When the ligand transfer O* + BBr3 → O-BBr2* + Br*, which hands Br to a top Al atom (originally bonded to 3 O) on bare a-Al₂O₃ (1.11 nm² slab cell) is calculated with HSE06-D3(BJ)//r2SCAN+rVV10 (remark: not checked against measurements; one patch of a glass that a learned potential made), the adsorption energy before reaction (negative if bound) is -2.50 eV and the reaction energy (from the separated reactants to the product) is -3.21 eV. When a Ga atom (bonded to 5 O; 3.46 Å from the defect) at an O vacancy holding one H (charge +1; as H on metal; the missing O was bonded to 3 In and 1 Ga; nearest metals In at 2.1 Å, In at 2.3 Å, In at 2.3 Å, Ga at 2.4 Å and Ga at 3.7 Å) in a-InGaZnO (In:Ga:Zn = 3:2:1) is calculated with DFT (r2SCAN) (remark: such values missed their lab check; a learned potential made the glass), the quadrupole coupling C_Q of ⁷¹Ga is -28.0 MHz and the field-gradient asymmetry η is 0.36. We ran hybrid DFT (HSE06) on La on the Ca site paired with H at an interstitial site in fluorite CaF₂ (ground-state configuration in each charge state) (remark: not checked against measurements) and found that its relaxation volume (charge 0) is 12.9 Å³, its slope of the formation energy with tensile biaxial strain in the (001) plane (charge 0, minimum over orientations) is -115 meV/%, its slope of the formation energy with tensile biaxial strain in the (001) plane (charge 0, maximum over orientations) is -91 meV/%, its slope of the formation energy with tensile strain under uniaxial stress along [110] (charge 0, minimum over orientations) is -30 meV/% and its slope of the formation energy with tensile strain under uniaxial stress along [110] (charge 0, maximum over orientations) is -24 meV/%. We ran rev-vdW-DF2//r2SCAN+rVV10 on the ligand transfer F* + Zn(CH3)2 → CH3* + ZnF(CH3), which hands CH3 to a top La atom (originally bonded to 9 F) on LaF₃(0001) surface (1.33 nm² slab cell) (remark: not checked against measurements; the ligand ends on another atom) and found that its reaction energy (from the separated reactants to the separated products) is 1.83 eV and its desorption energy of the gaseous product is 0.66 eV. When nitrogen ingress at the (100) face of copper (adsorbed nitrogen at 5.1 atoms per nm² (3 per cell), only the most loosely bound atom leaving the adlayer, from its most favorable surface site to its most favorable site at most 2.15 Å below the surface) is calculated with BEEF-vdW on rescaled rev-vdW-DF2 geometries (remark: not checked against measurements; metastable, as a structure with two adatoms bonded lies lower), the overall barrier (without zero-point energy) is 1.31 eV. We ran PBEsol ΔSCF on HSE06 geometries on an O atom (bonded to 1 H at 0.99 Å and 2 Al at 1.77 to 1.99 Å; bonded to the added H; 4.1 Å into the amorphous Al2O3 from the interface) at an O vacancy with added H (charge +3; 3.4 Å into the amorphous Al2O3 from the interface) in a stack of amorphous Al₂O₃ film on amorphous InGaZnO₄ (remark: atoms' shifts narrowly missed their lab check; one small model of the interface; includes a wider rearrangement of the stack; atoms move off their sites; the passivant doesn't stay bonded at the defect) and found that its core-level O 1s binding-energy shift (relative to the mean line inside the amorphous Al2O3 without the defect) is 1.36 eV, its initial-state part of the O 1s shift (relative to the mean line inside the amorphous Al2O3 without the defect) is 1.12 eV and its final-state (screening) part of the O 1s shift (relative to the mean line inside the amorphous Al2O3 without the defect) is 0.24 eV. We ran LC-ωPBE-D3(BJ)/SMD//B3LYP-D4 on HF-induced splitting of Zr(OH)₃-OZr(OH)₃ (ZrO₂ model cluster) at its Zr–O bond under aqueous conditions (2 additional explicit water molecules, 1 M etchant, pathway in which the metal first binds the incoming group) (remark: this method missed its lab check; the change with temperature is unreliable; the metal has fewer neighbors than in many solids, so may react far more easily than its film; the metal may hold too few waters; ωB97M-V's barriers on metals are below measured ones; forms with a further bridge, which can be much lower, were left out) and found that its log10 of the Eyring rate per bond in s⁻¹ (80 °C, 1 mol/L of etchant) is 5.3. We ran HSE06 on r2SCAN geometries on substitutional S on the Te site at the Te-core 30° Shockley partial in ZnTe in F4̄3m (b = (1/6)⟨112⟩, line along ⟨110⟩, gliding on (111), most stable core structure found, 17.3 Å of dislocation line per defect) (remark: not checked against measurements) and found that its most stable charge state (at the core, Fermi level at mid-gap) is 0.00 e, its most stable charge state (in the bulk, Fermi level at mid-gap) is 0.00 e and its transition level above the bulk valence band (+2/0, at the core) is 0.81 eV. When an O atom (bonded to 1 In and 3 Zn; 2.59 Å from the defect) at interstitial H (charge -1; as H on metal; nearest metals Zn at 1.7 Å, Zn at 1.7 Å, Zn at 2.6 Å, In at 2.6 Å and In at 3.3 Å) in In-Zn-O in the amorphous phase (In:Zn at. ratio 1:5) is calculated with DFT (r2SCAN) (remark: not checked against measurements; a learned potential made the glass; usually not the lowest form at this charge; without the cell's charged background, about 0.2 eV higher per unit of positive charge; with the core hole its sign may differ), the initial-state O 1s binding-energy shift (relative to its element's mean in the defect-free film) is 0.35 eV and the initial-state O 1s binding-energy shift (relative to the same atom without the defect) is 0.36 eV. When Be on the Al site in AlAs (charge -1, atom: Al with 4 As at 2.45 to 2.48 Å, 4.0 Å from the defect) is calculated with PBEsol ΔSCF on r2SCAN geometries (remark: such values missed their lab check, which had only other elements; one k-point can split like atoms by about 0.3 eV), the core-level Al 2p binding-energy shift (relative to the perfect crystal) is -0.33 eV. When an O vacancy with added N near the interface of amorphous HfO2 on amorphous In3GaZn2O8 (0.5 Å into the amorphous In3GaZn2O8 from interface 2) is calculated with hybrid DFT (HSE06) (remark: one site in one model; a metastable level; the glass itself may hold the carrier; includes a wider rearrangement of the stack; this method missed its lab check), the transition level above valence band of amorphous In3GaZn2O8 (+4/+3) is 1.95 eV. When the aqueous cleavage of the Ge-O bond of Ge(GeH3)3-OH (a cluster model of germanium) by water (model with 3 extra explicit waters, reacting associatively in pure water) is calculated with r2SCAN-D4/SMD//B3LYP-D4 (remark: this method missed its lab check; the change with temperature is unreliable), the log10 of the Eyring rate per bond in s⁻¹ (80 °C, in pure water) is -3.2 and the log10 of the Eyring rate per bond in s⁻¹ (160 °C, in pure water) is -1.7.